Computed values

VTaSi$_{2}$AsP in P4mm was studied in AM05 (remark: doubtful: it includes the strain energy of another functional's geometry), where its enthalpy of mixing ΔH$_{mix}$ from the P4mm end members TaVSi$_{2}$As$_{2}$ and TaVSi$_{2}$P$_{2}$ equals 29.16 meV atom⁻¹.